Computed values

Q: What does r²SCAN give for an O atom (bonded to 4 In; 2.50 Å from the defect) at interstitial H (charge -1; as H on metal; nearest metals Zn at 1.7 Å, Zn at 2.0 Å, In at 2.0 Å, In at 2.8 Å and Zn at 3.3 Å) in amorphous In-Zn oxide (In:Zn = 1:2) (remark: not checked against measurements; a learned potential made the glass; it may ionize in a larger cell; usually not the lowest form at this charge; without the cell's charged background, about 0.2 eV higher per unit of positive charge; with the core hole its sign may differ)?
A: The initial-state contribution to the O 1s binding energy shift from the average over O atoms in the defect-free film is -0.24 eV and the initial-state ΔBE(O 1s) vs. the same atom without the defect is -0.19 eV.

Q: What does r²SCAN give for an O atom (bonded to 3 Ga; 2.46 Å from the defect) at interstitial H (charge -1; as H on metal; nearest metals Ga at 1.5 Å, Ga at 2.4 Å, Ga at 3.1 Å, Ga at 3.2 Å and Ga at 3.3 Å) in a-Ga2O3 (remark: not checked against measurements; a learned potential made the glass; usually not the lowest form at this charge; without the cell's charged background, about 0.2 eV higher per unit of positive charge; with the core hole its sign may differ)?
A: The initial-state contribution to the O 1s binding energy shift from the average over O atoms in the defect-free film is 0.51 eV and the initial-state ΔBE(O 1s) vs. the same atom without the defect is -0.14 eV.

Task: estimate the r²SCAN result for an O atom (bonded to 1 In, 1 Ga and 1 Zn; 3.88 Å from the defect) at interstitial H (charge -1; as H on metal; nearest metals In at 1.9 Å, In at 2.0 Å, Zn at 2.3 Å, Zn at 2.8 Å and In at 3.2 Å) in amorphous In-Ga-Zn oxide (In:Ga:Zn = 3:1:2) (remark: not checked against measurements; a learned potential made the glass; usually not the lowest form at this charge; without the cell's charged background, about 0.2 eV higher per unit of positive charge; with the core hole its sign may differ).
Answer: initial-state contribution to the O 1s binding energy shift from the average over O atoms in the defect-free film -0.32 eV and initial-state ΔBE(O 1s) vs. the same atom without the defect -0.04 eV

Task: estimate the r²SCAN result for an O atom (bonded to 4 Zn; 3.02 Å from the defect) at an O vacancy (charge +2; the missing O was bonded to 2 In and 2 Zn; nearest metals Zn at 2.3 Å, Zn at 2.4 Å, In at 2.4 Å, In at 2.7 Å and Zn at 2.9 Å) in amorphous In-Zn oxide (In:Zn = 1:5) (remark: not checked against measurements; a learned potential made the glass; without the cell's charged background, about 0.2 eV higher per unit of positive charge; with the core hole its sign may differ).
Answer: initial-state contribution to the O 1s binding energy shift from the average over O atoms in the defect-free film -0.03 eV and initial-state ΔBE(O 1s) vs. the same atom without the defect 0.39 eV